Q: What does r2SCAN+U give for Na2CrSiO4(CO3) (P21/m)?
A: The m_h* along b is 1.8 m_e and the m*_h,a is 5.6 m_e.

Q: What does r2SCAN+rVV10 give for C17H13NO3 (P-1)?
A: The hole eff. mass (4° from [1−1−1]) is 4.1 m_e and the hole eff. mass (6° from [11−1]) is 18 m_e.